Computed values

With DD-PBE0 on HSE06 geometries, we obtain for interstitial N in wurtzite GaN (P63mc) (charge +1, spin 1, about Cs symmetry, nucleus: Ga with 4 N at 1.96 Å, 2.91 Å from the atom with the most spin) a nuclear quadrupole coupling constant (NQCC) of gallium-69 of 2.43 MHz and a net spin within the atom's Voronoi cell of 0.002 electrons.
With r2SCAN on HSE06 geometries, we obtain for a vacancy of In next to a vacancy of O in InGaZnO4 (P2/m) (Ga and Zn ordered in rows, charge 0, spin 1/2, on the In site with 6 O at a mean 2.19 Å and the O site with 3 In and 1 Zn at a mean 2.12 Å, about Cs symmetry, nucleus: Ga with 5 O at 1.86 to 2.22 Å, 4.61 Å from the atom with the most spin, mean of 2 alike) a nuclear quadrupole coupling constant (NQCC) of gallium-69 of -9.75 MHz and a net spin within the atom's Voronoi cell of 0.000 electrons.
With PBEsol on HSE06 geometries, we obtain for carbon in an interstitial position (Cᵢ) in monoclinic gallium oxide (charge +3, spin 1/2, about Cs symmetry, nucleus: Ga with 6 O at 1.91 to 2.11 Å, 4.84 Å from the atom with the most spin, mean of 2 alike) (remark: this charge is never the stable one) a nuclear quadrupole coupling constant (NQCC) of gallium-69 of 12.0 MHz and a net spin within the atom's Voronoi cell of 0.003 electrons.